Simulation summary

Calculations on the reaction O-H* + HfI4 → O-HfI3* + HI on amorphous HfO2 surface bearing 6.7 OH groups per nm² (supercell area of 1.19 nm²) with HSE06-D3(BJ)//r2SCAN+rVV10 (remark: r2SCAN+rVV10 missed its lab check on barriers; one patch of a glass that a learned potential made) yield an activation energy from the adsorbed state of 0.82 eV and a transition-state energy relative to the separated reactants of -2.61 eV. With optB88-vdW//r2SCAN+rVV10, we obtain for the reaction [C4H10O3P]H* + MoO2Cl2 → [C4H10O3P]MoOCl2(OH)* at a full inhibitor layer of butylphosphonic acid (bound by BuPO3H2 → PC4H10O3* + ½ H2; 5.7 per nm²) on bare Ru(0001) surface (supercell area of 1.57 nm²) (remark: not checked against measurements; an inhibitor lifts off the surface, over an unknown barrier; an unconfirmed saddle; its electronic state is in doubt; the adsorbed precursor is ionized, so this holds only at about one per cell; the reference layer relaxed to a lower form) an activation energy from the adsorbed state of 1.24 eV.